Simulation summary

Calculations on the aqueous oxidation of the Si-Si bond of Si(SiH3)3-SiH3 (a cluster model of silicon) by H2SO5 (3 further explicit waters, etchant at 1 mol/L, its parts already together, one-step oxidation) with LC-ωPBE-D3(BJ)/SMD//B3LYP-D4 (remark: this method missed its lab check) yield a Gibbs free energy of association of the separated reactants into the reactant complex at 25 °C of 33.0 kJ mol⁻¹, a transition-state Gibbs free energy relative to separated reactants, formation of 2 Si-O bonds with Si-Si and O-O cleavage and 2 H transfers at 25 °C of 146.7 kJ mol⁻¹ and a G_rel of the product complex (25 °C, reference: infinitely separated reactants) of -446.4 kJ mol⁻¹.

With LC-ωPBE-D3(BJ)/SMD//B3LYP-D4, we obtain for the reaction in which OH⁻, accompanied by N(CH3)4⁺, splits the Si–N bond of the silicon nitride model fragment Si(NHSiH3)2(NH2)-NH2 in an aqueous medium (associative route in 1 M pre-associated etchant with 3 extra explicit solvent waters) (remark: this method missed its lab check) a Gibbs free energy of association of the separated reactants into the reactant complex at 25 °C of 19.8 kJ mol⁻¹, a G_rel of the 1st TS (forming Si–O bond, 25 °C, zero at separated reactants) of 51.6 kJ mol⁻¹, a free energy of intermediate 1 (adduct) at 25 °C with respect to the separated reactants of 26.6 kJ mol⁻¹, a Gibbs energy ΔG of the 2nd intermediate (addition complex) relative to the infinitely separated reactants at 25 °C of 11.6 kJ mol⁻¹, a G_rel of the 3rd TS (Si-N bond-breaking step, T = 25 °C, zero at isolated reactants) of 19.7 kJ mol⁻¹ and a G_rel of the product complex (25 °C, reference: infinitely separated reactants) of -49.4 kJ mol⁻¹.

With ωB97M-V/C-PCM//B3LYP-D4, we obtain for H2PO4⁻-mediated Si–O cleavage of Si(OH)3-OGe(OH)3, a cluster model of oxidized SiGe, in aqueous solution (3 added explicit waters, c(etchant) = 1 mol/L, along the associative path) (remark: this method missed its lab check) a Gibbs free energy of association of the separated reactants into the reactant complex at 25 °C of -17.8 kJ mol⁻¹, a G_rel of the 1st TS (forming Si–O bond, 25 °C, zero at separated reactants) of 15.3 kJ mol⁻¹, a G(adduct intermediate) − G(separated reactants) at 25 °C of 3.9 kJ mol⁻¹, a free energy at 25 °C of the transition state TS2 for Si–O cleavage with 2-fold H transfer relative to the reactants at infinite separation of 46.5 kJ mol⁻¹ and a G_rel of the product complex (25 °C, reference: infinitely separated reactants) of -4.4 kJ mol⁻¹.

Calculations on Si–O bond cleavage in SiF3-OSiH3 (a cluster model of SiO2) by HF in aqueous solution (6 added explicit waters, c(etchant) = 1 mol/L, along the associative path) with ωB97M-V/SMD//B3LYP-D4 (remark: this method missed its lab check) yield a Gibbs free energy of association of the separated reactants into the reactant complex at 25 °C of 26.9 kJ mol⁻¹, a free energy of intermediate 1 (adduct) at 25 °C with respect to the separated reactants of -12.3 kJ mol⁻¹, a free energy of the second transition state (formation of the Si–O bond) relative to the isolated reactants at 25 °C of 12.5 kJ mol⁻¹, a Gibbs energy ΔG of the 2nd intermediate (addition complex) relative to the infinitely separated reactants at 25 °C of -4.8 kJ mol⁻¹, a ΔG(separated reactants → adduct IM3) at 25 °C of -11.9 kJ mol⁻¹ and a G(TS4) − G(separated reactants) for Si–O cleavage with H transfer at 25 °C of 11.7 kJ mol⁻¹.